formula	system	method	remark	d(Si–H) between the attacked and leaving atoms [Å]	distance of the molecule's chlorine atom from the attacked silicon atom [Å]	Cl–H distance (Cl from the molecule, H the transferred atom) [Å]	H···H separation (leaving atom to transferred atom) [Å]
hydrogenated amorphous SiCN with 21 atomic percent hydrogen (simulated as Si$_{46}$N$_{32}$C$_{26}$H$_{28}$)	reaction Si-H + HCl → Si-Cl + H2 of one molecule with one Si-H bond, at one 1.49 Å bond picked as typical, with the attacked Si bonded to 1 H, 1 N and 2 C, and the leaving H to 1 Si, with the molecule beside it, before it reacts	r2SCAN+rVV10	the glass is a bond-switching model; other bonds change too	1.47	3.63	1.29	2.13